Simulation summary

At the r2SCAN+U+rVV10 level, TiCO3 (P-1, No. 2) shows an average volume per atom of 11 Å3/atom. At the r2SCAN+rVV10 level, Cd13Br24 (P-3, No. 147) shows a magnetic moment per atom of 0.0 μB/atom. At the r2SCAN+rVV10 level, Ni3CoScAs4 (R3m, No. 160) shows a highest magnetic moment on any atom of 2.02 Bohr magnetons and an abs((N_↑ − N_↓)/(N_↑ + N_↓)) at EF of 10 %. According to r2SCAN+rVV10, PdC (palladium monocarbide) (P1, No. 1) has an average volume per atom of 12 Å3/atom. According to DFT (r2SCAN), Fe7As16 (C2/m, No. 12) has an average volume per atom of 16 Å3/atom. According to DFT (r2SCAN), the (2 1 1) face of CuFe3Ti4 (Im-3m, No. 229) has a surface formation energy of 2.3 J m-2. At the DFT (r2SCAN) level, the (1 3 0) face of CdNa4OF4 (P4_2/m, No. 84) shows a surface formation energy of 0.5 J m-2. At the DFT (r2SCAN) level, Zr3TaRu4B8 (Pm) shows a density ρ of 8.72 g/cc, a formation energy ΔEcp relative to the most competing phases of 68 meV per atom, an energy of cohesion of 6.95 eV atom⁻¹ and a N(EF) of 0.25 per eV per atom. According to DFT (r2SCAN), Zn3MoO5 (P1) has a formation energy per atom of -1.7 eV atom⁻¹. According to DFT (r2SCAN), BeH5B (I2_12_12_1, No. 24) has a density ρ of 0.68 g/cc, a formation energy ΔEcp relative to the most competing phases of 19 meV per atom and an energy of cohesion of 3.20 eV atom⁻¹. At the r2SCAN+rVV10 level, Nb2ZrO7 (P2/c, No. 13) shows an average volume per atom of 13 Å3/atom. According to DFT (r2SCAN), TaTi2C (C2/m, No. 12) has a formation energy per atom of -0.5 eV atom⁻¹.